Calculated properties

KTe₃O₆F (space group R-3, #148) by DFT-r2SCAN → conduction-band effective mass 1.30 mₑ
ordered Hf₁.₅Zr₀.₅Pd (space group P4mm, #99) by DFT-r2SCAN → shortest Hf–Pd distance 2.86 angstrom, shortest Zr–Pd distance 2.93 angstrom
Mn3Pd12In (space group P4/mmm) by DFT-r2SCAN → ⟨q_Bader⟩(Mn) 0.97 e, ⟨q_Bader⟩(Pd) -0.31 e, ⟨q_Bader⟩(In) 0.84 e
CdClF (space group R-3m, #166) by r²SCAN+SOC → VB spin splitting 0.00 meV, valence-band spin-splitting coefficient α 0.00 eV Å, spin splitting of the conduction band 0.00 meV, conduction band spin splitting parameter αc 0.00 eV Å
Mg3Ni5O8 (space group R-3m) by DFT-HSE06 → computed Eg^dir 4.74 eV
Na₃Y₂ScS₆ (space group C2/m, #12) by DFT-r2SCAN → hole eff. mass (a direction) 0.68 mₑ, hole effective mass along b 0.68 mₑ, effective hole mass along the ab-plane normal 4.0 mₑ
TiTaAl (space group Pnma, #62) by DFT-r2SCAN → unscreened free-carrier plasma energy ħω_p 2.18 eV, minimum unscreened plasma energy over polarizations 1.87 eV, lowest plasmon energy 18.56 eV, solar absorptance αs (opaque) 43 %, daylight transmission at 10 nm thickness 18 %, width of the hyperbolic region 0.00 eV
TiCoIrSn (space group F-43m, #216) by DFT-r2SCAN → number of electrons in occupied 3d states per Ti atom 2.9, mean energy of the filled titanium 3d states measured from the valence band edge -2.59 eV, number of electrons in occupied 3d states per Co atom 7.9, mean energy of the filled cobalt 3d states measured from the valence band edge -2.52 eV, number of electrons in occupied 5d states per Ir atom 8.1, mean energy of the filled iridium 5d states measured from the valence band edge -3.56 eV
LiAgSrCl4 (space group Imma) by DFT-HSE06 → computed Eg^dir 4.72 eV, computed band gap with SOC 4.66 eV
Ba₄CaCu₂Cr₄F₂₈ (space group C2, #5) by r²SCAN+U → volume per atom 14 Å³/atom
D022 hafnium trialuminide (space group I4/mmm, #139) by DFT-r2SCAN → 450 nm reflectance 56 %, 550 nm reflectance 54 %, 633 nm reflectance 48 %, 650 nm reflectance 48 %
C₃H₁₄Cl₅N (space group Cc, #9) by DFT-HSE06 → computed Eg^dir 7.25 eV, computed band gap with SOC 7.23 eV
LaPdAu₃ (space group P2₁/m, #11) by DFT-r2SCAN → ⟨q_Bader⟩(La) 1.68 e, ⟨q_Bader⟩(Pd) -0.46 e, ⟨q_Bader⟩(Au) -0.40 e
Ra₂Cu₂Cm₂Ti₂O₁₁ (space group P4/mmm, #123) by r²SCAN+U → number of electrons in occupied 3d states per Ti atom 1.9, mean energy of the filled titanium 3d states measured from the valence band edge -4.20 eV, number of electrons in occupied 2p states per O atom 5.0, mean energy of the filled oxygen 2p states measured from the valence band edge -3.14 eV
Sc₇Rh₂S₂ (space group Imm2, #44) by DFT-r2SCAN → 450 nm reflectance 34 %, 550 nm reflectance 40 %, 633 nm reflectance 49 %, 650 nm reflectance 50 %
BaInIO₆ (space group P312, #149) by r²SCAN shifted to the HSE06 gap → refractive index perpendicular to the c axis at 589 nm 1.82, refractive index nc at 589 nm 1.79
Co₄Ni₃ (space group P6₃/m, #176) by DFT-r2SCAN → modulus of rigidity 101 GPa, Young's modulus E 263 GPa, Poisson's coefficient ν 0.30, mass density 9.22 g/cm3, inverse volume compressibility 224 GPa, elastic anisotropy (universal index) 0.12
La₂IrSi₂ (space group C2/m, #12) by DFT-r2SCAN → average interband ε₂ between 800 and 2500 nm 27
Ce4UO10 (space group I4/m) by r²SCAN+U → magnetic moment 0.1 μ_B/atom
BaCo(PO₄)₂ (space group R-3, #148) by r²SCAN+U → in-plane (ab) electron effective mass 11 mₑ
indium antimonide (space group P4₂/mnm, #136) by r²SCAN+rVV10 → hull distance 79 meV per atom, cohesive energy (E_coh) 2.84 eV per atom, mass density 5.36 g/cm3, ΔEf with SOC -0.124 eV per atom; vs measured: InSb (F-43m): cohesive energy = 2.78 eV per atom (enthalpy of atomisation), density = 5.775 g/cm³ (298 K), formation enthalpy = -30.5 kJ/mol (298.15 K)
Ca₂Pd₅Au₄ (space group Fmmm, #69) by DFT-r2SCAN → CIE L* 79, redness (a*) -1, CIELAB b* 3, C* value in CIELAB color space 3
titanium pyroarsenate (space group P2₁/c, #14) by DFT-r2SCAN → number of electrons in occupied 3d states per Ti atom 1.9, mean energy of the filled titanium 3d states measured from the valence band edge -3.15 eV, number of electrons in occupied 4s states per As atom 0.5, mean energy of the filled arsenic 4s states measured from the valence band edge -8.53 eV, number of electrons in occupied 4p states per As atom 1.1, mean energy of the filled arsenic 4p states measured from the valence band edge -4.64 eV
Y₂Sc₄Si₃O₂ (space group I4/mmm, #139) by DFT-r2SCAN → inverse volume compressibility 103 GPa